Formula; System; Theory; Remark; W-Br bond length in the transition state (breaking bond) [angstrom]; TS imaginary mode frequency with a frozen slab (absolute value) [cm^-1]; net Bader charge of the adsorbate at the transition state [e]; Zero-point energy correction to the forward activation energy [eV]
WBr4–Br bond-breaking step WBr5* → WBr4* + Br* on Si-terminated t-WSi2(112) with 4.8 CH3 nm⁻² preadsorbed; slab cell with a surface area of 1.24 nm²; rev-vdW-DF2; "the surface itself rearranges; the layer rearranges into a higher form than its reference, and a lower one may exist"; 3.00; 41; -1.29; -0.01